Computed values

Calculations on a nanosheet of Zr2Sn2S7Se (No. 6) (thickness 1 layer) with HSE06+D3 yield a conduction band minimum below the vacuum level of 6.0 eV.
With rev-vdW-DF2, we obtain for a nanosheet of stibnite antimony sulfide (thickness 1 layer) a formation enthalpy of -0.3 eV per atom.